DFT results

Q: What does r2SCAN meta-GGA give for CrFe2B12 (Pnnm)?
A: The modulus of rigidity (G) is 235 GPa and the modulus of elasticity in tension is 548 GPa.

Task: estimate the r2SCAN meta-GGA result for cubic MgMo2O7 (Pa-3, No. 205).
Answer: modulus of rigidity (G) 22 GPa and modulus of elasticity in tension 53 GPa